[RPA+rSE@PBEsol//r2SCAN+rVV10] SiCl4 adsorbed on bare Si(111), with adatoms and rest atoms (2×2), coverage 0.65 per nm², intact (remark: not checked against measurements; at best metastable, as a reacted form is lower in r2SCAN+rVV10): E_ad (negative values indicate attraction to the surface) = -0.45 eV
[rev-vdW-DF2//r2SCAN+rVV10] HfBr4 adsorbate on NH2/NH-terminated β-Si3N4(0001) (6.0 NH2 nm⁻², 6.0 NH nm⁻²), molecular adsorbate, areal density 0.67 nm⁻² (remark: not checked against measurements): E_ad (negative values indicate attraction to the surface) = -1.07 eV
[CCSD(T)-corrected RPA+rSE//r2SCAN+rVV10] HCl/a-SiO2 (2.1 OSiMe3 nm⁻², 2.1 OH nm⁻²), molecular adsorbate, areal density 0.69 nm⁻² (remark: not checked against measurements; one small patch, and a learned potential made the glass; the surface is metastable, as it has a lower form): E_ad (negative values indicate attraction to the surface) = -0.35 eV
[r2SCAN+rVV10//rev-vdW-DF2] atomic Br adsorbed on Si-terminated C54-TiSi2(111) (remark: the same calculation in rev-vdW-DF2 missed its lab check): adsorption energy, with more negative values meaning stronger binding = -2.90 eV, ΔE_f [HBr(g)/H2(g) reference] = -1.21 eV
[r2SCAN+rVV10//rev-vdW-DF2] atomic I adsorbed on Si-terminated MnP-type RhSi(011) (axes b < a < c) (remark: the same calculation in rev-vdW-DF2 missed its lab check): adsorption energy, with more negative values meaning stronger binding = -2.59 eV, ΔE_f [HI(g)/H2(g) reference] = -1.50 eV
[rev-vdW-DF2] Mo(PF3)6 on the Si-terminated (110) surface of Mo3Si (remark: this method missed its lab check): adsorption energy, with more negative values meaning stronger binding = -0.48 eV, formation energy w.r.t. Mo(s) + HF(g) + PH3(g) + H2(g) = -11.94 eV
[HSE06-D3//r2SCAN+rVV10] HBr adsorbed on Si0.5Ge0.5(100) terminated by OH at every dimer Si and H at every dimer Ge, on alternating sides of the row, molecular adsorbate, areal density 0.82 nm⁻² (remark: not checked against measurements; one random arrangement of the alloy): E_ad (negative values indicate attraction to the surface) = -0.52 eV
[optB88-vdW//rev-vdW-DF2] cyclo[C(CHCH2)CHCHCHCHCH] adsorbed on Ru(0001) precovered with 2.0 CN per nm², periodic surface cell of 1.02 square nanometres (remark: the same calculation in rev-vdW-DF2 missed its lab check on clean surfaces): adsorption energy, with more negative values meaning stronger binding = -3.61 eV, adsorption energy difference from the bare surface (positive if weaker) = -0.23 eV
[RPA@PBEsol//r2SCAN+rVV10] AlMe3 adsorbed on bare rutile TiO2(110), molecular adsorbate, areal density 0.87 nm⁻² (remark: not checked against measurements; partly dissociated, with a bond stretched by over 18%; depends on the slab's thickness; counts from the monomer, though the vapour can be largely dimers; at best metastable, as a reacted form is lower in r2SCAN+rVV10): E_ad (negative values indicate attraction to the surface) = -1.33 eV
[rev-vdW-DF2] CH3N(CH3)CH2C(CH3)O* on the Ni-terminated δ-Ni2Si(100) surface (axes b < a < c) (remark: this method missed its lab check): adsorption energy, with more negative values meaning stronger binding = -2.02 eV, formation energy w.r.t. CH4(g) + H2O(g) + NH3(g) + H2(g) = 3.40 eV
[rev-vdW-DF2//r2SCAN+rVV10] TaCl5 adsorbate on a clean bixbyite Y2O3(111) slab, molecular adsorbate, areal density 0.52 nm⁻² (remark: not checked against measurements): E_ad (negative values indicate attraction to the surface) = -3.67 eV
[vdW-DF2] adsorbed HfCl4 on bare Au(111), molecular adsorbate, areal density 0.86 nm⁻² (remark: the same calculation in r2SCAN+rVV10 missed its lab check; the real surface's reconstruction is left out): E_ad (negative values indicate attraction to the surface) = -0.43 eV